Simulation summary

At the DFT-r2SCAN level, a substitutional Cr impurity in carbon in No. 227 (charge q = 0, 2S = 2) shows a Cr off-centering distance d_off of 0.01 Å.

According to DFT-r2SCAN, a substitutional Cr impurity in elemental silicon (charge q = 0, 2S = 2) has a Cr off-centering distance d_off of 0.00 Å.